Q: What does r2SCAN give for a Ga atom (bonded to 4 O; 3.05 Å from the defect) at an O vacancy holding one H (charge +1; as H on metal; the missing O was bonded to 1 In and 2 Ga; nearest metals Ga at 2.1 Å, Ga at 2.5 Å, In at 3.1 Å, Ga at 3.2 Å and Ga at 3.6 Å) in amorphous indium-gallium oxide (2:1 In:Ga) (remark: such values missed their lab check; a learned potential made the glass)?
A: The quadrupole coupling C_Q of ⁷¹Ga is -7.5 MHz and the field-gradient asymmetry η is 0.56.